Within r2SCAN+rVV10, a vacuum-separated HfO2 (110) slab containing 8 cation planes and constructed from the non-centrosymmetric orthorhombic structure (space group Pca2_1) (polar axis along c, under +3% biaxial strain, clean surfaces) (remark: not checked against measurements; it may have no barrier to the lower form; only metastable) is found to have a σ_surf along the 5.19 Å cell vector (tension-positive convention) of -2.81 N/m, an in-plane surface stress normal to the 5.19 Å lattice vector (positive = tensile) of 0.63 N/m and a shear surface stress abs(f12) (axis 1 along the 5.19 Å lattice vector) of 0.02 N/m.